Calculated properties

According to r2SCAN+rVV10, the band of the bend of OH bonded to Si (the higher in wavenumber of 2 such; one mode per cell) at the reacting site after the step O-H* + SiMe3(OMe) → O-SiMe2(OMe)* + CH4 on OH-terminated amorphous SiO2 (4.1 OH nm⁻²) (supercell cross-section 1.5 nm²) (remark: such values missed their lab check in r2SCAN+rVV10; one small patch, and a learned potential made the glass; the product may have lower forms) has a harmonic frequency of 1218 cm^-1.